Computed values

ScGe₃N₅ [P2₁/m] by r²SCAN => density ρ 4.97 g/cm3, ΔE vs. competing phases 52 meV atom⁻¹, cohesive energy Ec 4.96 eV atom⁻¹
ZrFeAl₄ [P4/mmm], no spin by r²SCAN => density ρ 4.63 g/cm3, cohesive energy Ec 4.51 eV atom⁻¹, density of states at the Fermi energy 0.313 per eV per atom